DFT results

amorphous phase of In-Ga-Zn-O with 1:4:1 cation stoichiometry, O atom (bonded to 2 Ga and 1 Zn; 3.98 Å from the defect) at an O vacancy holding two H (charge 0; as two H on metals; the missing O was bonded to 1 In, 1 Ga and 1 Zn; nearest metals Ga at 1.7 Å, Zn at 2.1 Å, In at 2.3 Å, Ga at 3.3 Å and Ga at 3.7 Å) by LAK on r2SCAN geometries (remark: such values missed their lab check; a learned potential made the glass; the sign means little, as η is near 1) => quadrupole coupling C_Q of ¹⁷O 5.10 MHz
amorphous In-Ga mixed oxide with a molar In-to-Ga ratio of 1:2, O atom (bonded to 1 In and 2 Ga; 2.85 Å from the defect) at an O vacancy (charge 0; the missing O was bonded to 2 In and 1 Ga; nearest metals In at 1.6 Å, Ga at 1.8 Å, In at 2.7 Å, Ga at 3.0 Å and Ga at 3.3 Å) by LAK on r2SCAN geometries (remark: such values missed their lab check; a learned potential made the glass) => quadrupole coupling C_Q of ¹⁷O 5.50 MHz
amorphous In-Ga mixed oxide with a molar In-to-Ga ratio of 2:1, O atom (bonded to 2 In and 1 Ga; 2.48 Å from the defect) at interstitial H (charge +1; as a hydroxyl; nearest metals Ga at 2.4 Å, In at 2.6 Å, Ga at 2.9 Å, In at 2.9 Å and In at 3.1 Å) by HSE06 on r2SCAN geometries (remark: such values missed their lab check; a learned potential made the glass) => quadrupole coupling C_Q of ¹⁷O 5.67 MHz
amorphous phase of In-Ga-Zn-O with 3:2:1 cation stoichiometry, O atom (bonded to 2 In and 1 Ga at 1.85 to 2.15 Å), defect-free, quenched sample 6 by r2SCAN with semicore states (remark: such values missed their lab check; a learned potential made the glass) => quadrupole coupling C_Q of ¹⁷O 5.32 MHz
amorphous phase of In-Ga-Zn-O with 2:3:1 cation stoichiometry, O atom (neighbours Ga at 1.81 Å (which has 3 O), Zn at 1.95 Å (4 O), In at 2.14 Å (5 O); 1.96 Å from the defect) at an O vacancy holding one H (charge +1; as H on metal; the missing O was bonded to 1 In, 2 Ga and 1 Zn; nearest metals Ga at 1.8 Å, Zn at 2.2 Å, In at 2.4 Å, Ga at 3.1 Å and Zn at 3.5 Å) by HSE06 on r2SCAN geometries (remark: such values missed their lab check; a learned potential made the glass; includes a lasting rearrangement of the glass) => quadrupole coupling C_Q of ¹⁷O 5.30 MHz, field-gradient asymmetry η 0.21
amorphous phase of In-Ga-Zn-O with 3:1:1 cation stoichiometry, O atom (bonded to 2 In and 1 Ga; 3.65 Å from the defect) at interstitial H (charge -1; as H on metal; nearest metals Zn at 1.6 Å, In at 1.9 Å, In at 3.0 Å, In at 3.4 Å and In at 3.5 Å) by LAK on r2SCAN geometries (remark: such values missed their lab check; a learned potential made the glass; usually not the lowest form at this charge) => quadrupole coupling C_Q of ¹⁷O 3.71 MHz
amorphous Ga-Zn mixed oxide with a molar Ga-to-Zn ratio of 2:1, O atom (bonded to 1 Ga and 3 Zn at 1.89 to 2.33 Å), defect-free, quenched sample 7 by LAK on r2SCAN geometries (remark: such values missed their lab check; a learned potential made the glass) => quadrupole coupling C_Q of ¹⁷O 3.45 MHz
amorphous In-Zn mixed oxide with a molar In-to-Zn ratio of 1:2, O atom (bonded to 1 In and 3 Zn at 1.91 to 2.22 Å), defect-free, quenched sample 4 by r2SCAN with semicore states (remark: such values missed their lab check; a learned potential made the glass) => quadrupole coupling C_Q of ¹⁷O -1.18 MHz
amorphous phase of In-Ga-Zn-O with 4:1:1 cation stoichiometry, O atom (bonded to 2 In and 1 Ga; 2.90 Å from the defect) at an O vacancy holding one H (charge -1; as H on metal; the missing O was bonded to 3 In; nearest metals In at 1.4 Å, In at 2.2 Å, In at 2.6 Å, In at 3.6 Å and Ga at 3.8 Å) by LAK on r2SCAN geometries (remark: such values missed their lab check; a learned potential made the glass; metals trap two of the electrons, and in HSE06 such forms are almost never as stable as charge +1; includes a lasting rearrangement of the glass) => quadrupole coupling C_Q of ¹⁷O 5.27 MHz
amorphous phase of In-Ga-Zn-O with 1:1:4 cation stoichiometry, O atom (bonded to 1 Ga and 3 Zn; 2.45 Å from the defect) at an O vacancy holding two H (charge 0; as two H on metals; the missing O was bonded to 2 In and 2 Zn; nearest metals In at 2.0 Å, Zn at 2.1 Å, Zn at 2.2 Å, In at 2.9 Å and Ga at 3.1 Å) by r2SCAN (remark: such values missed their lab check; a learned potential made the glass; the sign means little, as η is near 1) => quadrupole coupling C_Q of ¹⁷O 3.88 MHz, field-gradient asymmetry η 0.95
amorphous Ga-Zn mixed oxide with a molar Ga-to-Zn ratio of 1:2, O atom (bonded to 4 Zn; 2.81 Å from the defect) at an O vacancy with one H 3.9 Å away (charge -1; as H on metal; the missing O was bonded to 1 Ga and 3 Zn; the metals nearest to the vacant site are Zn at 1.5 Å, Zn at 1.6 Å, Zn at 1.8 Å, Zn at 2.0 Å and Zn at 3.3 Å) by HSE06 on r2SCAN geometries (remark: such values missed their lab check; a learned potential made the glass; metals trap two of the electrons, and in HSE06 such forms are almost never as stable as charge +1) => quadrupole coupling C_Q of ¹⁷O 2.58 MHz
amorphous In-Zn mixed oxide with a molar In-to-Zn ratio of 1:1, O atom (bonded to 1 In and 2 Zn; 2.53 Å from the defect) at an O vacancy with one H 2.0 Å away (charge -1; as H on metal; the missing O was bonded to 1 In and 3 Zn; the metals nearest to the vacant site are In at 1.6 Å, Zn at 1.9 Å, Zn at 2.1 Å, Zn at 2.6 Å and Zn at 3.3 Å) by LAK on r2SCAN geometries (remark: such values missed their lab check; a learned potential made the glass; it may ionize in a larger cell; metals trap two of the electrons, and in HSE06 such forms are almost never as stable as charge +1; the sign means little, as η is near 1) => quadrupole coupling C_Q of ¹⁷O 4.33 MHz
amorphous phase of In-Ga-Zn-O with 10:1:1 cation stoichiometry, O atom (bonded to 3 In and 1 Zn; 3.15 Å from the defect) at interstitial H (charge +1; as a hydroxyl; nearest metals In at 2.7 Å, In at 2.7 Å, In at 2.9 Å, Zn at 3.1 Å and In at 3.1 Å) by r2SCAN (remark: such values missed their lab check; a learned potential made the glass) => quadrupole coupling C_Q of ¹⁷O 3.60 MHz, field-gradient asymmetry η 0.27
amorphous phase of In-Ga-Zn-O with 5:1:6 cation stoichiometry, O atom (bonded to 3 In and 1 Zn; 3.24 Å from the defect) at an O vacancy with one H 3.2 Å away (charge -1; as H on metal; the missing O was bonded to 1 In, 1 Ga and 1 Zn; the metals nearest to the vacant site are In at 1.7 Å, In at 2.0 Å, In at 2.3 Å, Zn at 2.3 Å and Zn at 3.7 Å) by r2SCAN (remark: such values missed their lab check; a learned potential made the glass; the structure isn't a minimum in HSE06; metals trap two of the electrons, and in HSE06 such forms are almost never as stable as charge +1) => quadrupole coupling C_Q of ¹⁷O -2.40 MHz, field-gradient asymmetry η 0.48
amorphous In-Zn mixed oxide with a molar In-to-Zn ratio of 5:1, O atom (bonded to 2 In and 2 Zn; 3.35 Å from the defect) at an O vacancy (charge 0; the missing O was bonded to 2 In and 2 Zn; nearest metals In at 1.6 Å, Zn at 1.9 Å, In at 2.2 Å, Zn at 2.7 Å and In at 3.8 Å) by r2SCAN (remark: such values missed their lab check; a learned potential made the glass; it may ionize in a larger cell) => quadrupole coupling C_Q of ¹⁷O 2.07 MHz, field-gradient asymmetry η 0.66
amorphous phase of In-Ga-Zn-O with 3:1:2 cation stoichiometry, O atom (bonded to 2 In and 2 Zn; 3.28 Å from the defect) at an O vacancy holding one H (charge -1; as H on metal; the missing O was bonded to 1 In and 2 Zn; nearest metals Zn at 1.8 Å, In at 1.9 Å, Zn at 1.9 Å, In at 3.1 Å and Ga at 3.5 Å) by r2SCAN (remark: such values missed their lab check; a learned potential made the glass; it may ionize in a larger cell; metals trap two of the electrons, and in HSE06 such forms are almost never as stable as charge +1) => quadrupole coupling C_Q of ¹⁷O -2.36 MHz, field-gradient asymmetry η 0.82
low-density a-InGaZnO<sub>4</sub> (ρ = 4.75 g/cm³), O atom (bonded to 2 In and 2 Zn; 2.70 Å from the defect) at an O vacancy holding two H (charge 0; as two H on metals; the missing O was bonded to 1 In and 3 Zn; nearest metals Zn at 1.8 Å, In at 1.9 Å, Zn at 2.0 Å, Zn at 3.2 Å and Zn at 3.2 Å) by HSE06 on r2SCAN geometries (remark: such values missed their lab check; a learned potential made the glass; includes a lasting rearrangement of the glass) => quadrupole coupling C_Q of ¹⁷O 2.80 MHz
amorphous In-Ga mixed oxide with a molar In-to-Ga ratio of 1:5, O atom (bonded to 3 Ga; 3.61 Å from the defect) at an O vacancy with two H 3.9 and 4.1 Å away (charge 0; as two H on metals; the missing O was bonded to 3 Ga; the metals nearest to the vacant site are Ga at 2.1 Å, Ga at 2.1 Å, Ga at 2.8 Å, Ga at 2.9 Å and Ga at 2.9 Å) by LAK on r2SCAN geometries (remark: such values missed their lab check; a learned potential made the glass; includes a lasting rearrangement of the glass) => quadrupole coupling C_Q of ¹⁷O 5.84 MHz
amorphous Ga-Zn oxide (Ga:Zn = 5:1), O atom (neighbours Ga at 1.84 Å (which has 4 O), Ga at 1.90 Å (5 O), Ga at 1.94 Å (4 O); 1.95 Å from the defect) at an O vacancy with one H 4.0 Å away (charge +1; as H on metal; the missing O was bonded to 3 Ga; the metals nearest to the vacant site are Ga at 1.7 Å, Ga at 2.1 Å, Ga at 2.4 Å, Ga at 3.0 Å and Ga at 3.4 Å) by LAK on r2SCAN geometries (remark: such values missed their lab check; a learned potential made the glass; includes a lasting rearrangement of the glass) => quadrupole coupling C_Q of ¹⁷O 3.82 MHz, field-gradient asymmetry η 0.70
amorphous phase of In-Ga-Zn-O with 1:1:2 cation stoichiometry, O atom (bonded to 1 Ga and 2 Zn; 3.87 Å from the defect) at an O vacancy (charge 0; the missing O was bonded to 1 Ga and 2 Zn; nearest metals Zn at 1.6 Å, Ga at 1.6 Å, Zn at 2.1 Å, Zn at 3.3 Å and Ga at 3.3 Å) by LAK on r2SCAN geometries (remark: such values missed their lab check; a learned potential made the glass; includes a lasting rearrangement of the glass) => quadrupole coupling C_Q of ¹⁷O -2.57 MHz
amorphous phase of In-Ga-Zn-O with 1:3:2 cation stoichiometry, O atom (bonded to 1 In, 1 Ga and 2 Zn at 1.88 to 2.27 Å), defect-free, quenched sample 6 by r2SCAN with semicore states (remark: such values missed their lab check; a learned potential made the glass) => quadrupole coupling C_Q of ¹⁷O 3.11 MHz
amorphous In-Ga-Zn oxide (In:Ga:Zn = 1:3:6), O atom (bonded to 1 In, 1 Ga and 2 Zn; 3.04 Å from the defect) at an O vacancy holding two H (charge 0; as two H on metals; the missing O was bonded to 1 Ga and 3 Zn; nearest metals Ga at 1.6 Å, Zn at 2.1 Å, Zn at 2.2 Å, Zn at 2.7 Å and Zn at 3.4 Å) by LAK on r2SCAN geometries (remark: such values missed their lab check; a learned potential made the glass; the sign means little, as η is near 1) => quadrupole coupling C_Q of ¹⁷O -2.47 MHz
amorphous phase of In-Ga-Zn-O with 2:1:3 cation stoichiometry, O atom (bonded to 3 In and 1 Zn; 3.17 Å from the defect) at an O vacancy holding two H (charge +2; as one H on metal and a hydroxyl; the missing O was bonded to 2 In and 2 Zn; nearest metals In at 2.1 Å, In at 2.2 Å, Zn at 2.6 Å, Zn at 3.1 Å and Zn at 3.2 Å) by r2SCAN (remark: such values missed their lab check; a learned potential made the glass) => quadrupole coupling C_Q of ¹⁷O 2.10 MHz, field-gradient asymmetry η 0.51
amorphous Ga-Zn mixed oxide with a molar Ga-to-Zn ratio of 1:1, O atom (bonded to 1 Ga and 2 Zn; 3.12 Å from the defect) at an O vacancy (charge 0; the missing O was bonded to 3 Ga; nearest metals Ga at 1.5 Å, Ga at 1.9 Å, Ga at 2.1 Å, Zn at 3.2 Å and Zn at 3.6 Å) by r2SCAN (remark: such values missed their lab check; a learned potential made the glass; includes a lasting rearrangement of the glass) => quadrupole coupling C_Q of ¹⁷O 4.55 MHz, field-gradient asymmetry η 0.50
Ga<sub>2</sub>O<sub>3</sub> in the amorphous phase, O atom (bonded to 3 Ga; to 2 Ga without the defect; 3.34 Å from the defect) at an O vacancy (charge +2; the missing O was bonded to 3 Ga; nearest metals Ga at 2.0 Å, Ga at 2.2 Å, Ga at 2.6 Å, Ga at 3.1 Å and Ga at 3.4 Å) by r2SCAN (remark: such values missed their lab check; a learned potential made the glass) => quadrupole coupling C_Q of ¹⁷O 4.75 MHz, field-gradient asymmetry η 0.51
amorphous In-Ga mixed oxide with a molar In-to-Ga ratio of 1:1, O atom (bonded to 2 In and 1 Ga; 3.98 Å from the defect) at an O vacancy holding one H (charge -1; as H on metal; the missing O was bonded to 1 In and 2 Ga; nearest metals Ga at 1.6 Å, Ga at 1.6 Å, In at 2.3 Å, In at 3.4 Å and Ga at 3.6 Å) by LAK on r2SCAN geometries (remark: such values missed their lab check; a learned potential made the glass; metals trap two of the electrons, and in HSE06 such forms are almost never as stable as charge +1) => quadrupole coupling C_Q of ¹⁷O 5.47 MHz
amorphous In-Zn mixed oxide with a molar In-to-Zn ratio of 1:3, O atom (bonded to 3 In and 1 Zn; 3.88 Å from the defect) at an O vacancy (charge +2; the missing O was bonded to 1 In and 3 Zn; nearest metals Zn at 2.2 Å, Zn at 2.2 Å, In at 2.6 Å, Zn at 2.6 Å and Zn at 3.5 Å) by r2SCAN (remark: such values missed their lab check; a learned potential made the glass) => quadrupole coupling C_Q of ¹⁷O 1.65 MHz, field-gradient asymmetry η 0.11
amorphous phase of In-Ga-Zn-O with 2:2:1 cation stoichiometry, O atom (bonded to 3 In; 3.22 Å from the defect) at interstitial H (charge +1; as a hydroxyl; nearest metals In at 2.7 Å, Zn at 2.9 Å, In at 3.0 Å, Zn at 3.0 Å and In at 3.0 Å) by HSE06 on r2SCAN geometries (remark: such values missed their lab check; a learned potential made the glass; includes a lasting rearrangement of the glass) => quadrupole coupling C_Q of ¹⁷O 5.50 MHz
amorphous Ga-Zn mixed oxide with a molar Ga-to-Zn ratio of 1:5, O atom (bonded to 3 Zn; 3.63 Å from the defect) at interstitial H (charge -1; as a hydroxyl; nearest metals Zn at 2.4 Å, Zn at 2.5 Å, Zn at 2.6 Å, Zn at 2.6 Å and Zn at 2.8 Å) by LAK on r2SCAN geometries (remark: such values missed their lab check; a learned potential made the glass; it may ionize in a larger cell; metals trap two of the electrons, and in HSE06 such forms are almost never as stable as charge +1; includes a lasting rearrangement of the glass) => quadrupole coupling C_Q of ¹⁷O 3.21 MHz
amorphous In-Zn mixed oxide with a molar In-to-Zn ratio of 2:1, O atom (bonded to 3 In and 1 Zn; 3.95 Å from the defect) at an O vacancy (charge 0; the missing O was bonded to 3 In; nearest metals In at 1.6 Å, In at 2.0 Å, In at 2.1 Å, Zn at 3.6 Å and Zn at 3.6 Å) by HSE06 on r2SCAN geometries (remark: such values missed their lab check; a learned potential made the glass) => quadrupole coupling C_Q of ¹⁷O 5.56 MHz
amorphous In-Zn mixed oxide with a molar In-to-Zn ratio of 1:5, O atom (bonded to 2 In and 2 Zn; 3.45 Å from the defect) at an O vacancy holding one H (charge +1; as H on metal; the missing O was bonded to 4 Zn; nearest metals Zn at 1.9 Å, Zn at 1.9 Å, Zn at 2.1 Å, Zn at 2.6 Å and Zn at 3.2 Å) by r2SCAN (remark: such values missed their lab check; a learned potential made the glass) => quadrupole coupling C_Q of ¹⁷O 2.27 MHz, field-gradient asymmetry η 0.22
amorphous phase of In-Ga-Zn-O with 1:2:1 cation stoichiometry, O atom (bonded to 3 In and 1 Ga; 3.92 Å from the defect) at an O vacancy holding one H (charge -1; as H on metal; the missing O was bonded to 1 In, 1 Ga and 1 Zn; nearest metals In at 1.6 Å, Zn at 1.9 Å, Ga at 2.1 Å, Ga at 3.1 Å and Ga at 3.3 Å) by r2SCAN (remark: such values missed their lab check; a learned potential made the glass; it may ionize in a larger cell; metals trap two of the electrons, and in HSE06 such forms are almost never as stable as charge +1; includes a lasting rearrangement of the glass; the sign means little, as η is near 1) => quadrupole coupling C_Q of ¹⁷O -2.88 MHz, field-gradient asymmetry η 0.90